Computed values

DFT-LDA gives a neutral Sc vacancy (site 1 of 2) in GeSc4Te7 in P-3m1 (36-atom cell, from the pure elements) (remark: doubtful: it includes the strain energy of another functional's geometry) an E_form of 4.9 eV. DFT (PBE) gives the (11-20) face of ordered Cd₀.₅Hg₀.₅Te in R3m, rhombohedral (4.7 Å film) a calculated min. direct gap of 1.548 eV.